Calculated properties

Calculations on an O atom (bonded to 3 In; 2.76 Å from the defect) at interstitial H (charge -1; as H on metal; nearest metals Ga at 1.6 Å, Ga at 2.6 Å, In at 2.7 Å, Zn at 2.9 Å and Ga at 3.0 Å) in InGaZnO4 (amorphous) with LAK on r2SCAN geometries (remark: such values missed their lab check; a learned potential made the glass; usually not the lowest form at this charge) yield a ¹⁷O QCC (C_Q) of 4.33 MHz.